Calculations on Zr3Cu2Zn (Fd-3m) with GGA-PBEsol yield a cell volume per atom of 16.8 A^3/atom.
With PET-OMat-S (machine-learned potential), we obtain for MgZrAgTl (F-43m) (remark: without LO-TO splitting) a highest phonon wavenumber at q = 0 (without LO–TO splitting) of 194 1/cm.
Calculations on Ca2HfSnO6 (Amm2) with r2SCANh yield a theoretical minimum direct band gap of 4.471 eV.
With PET-OMAD-S (machine-learned potential), we obtain for In4PAs2Sb (Pmm2) a bulk modulus B_0 of 52 GPa.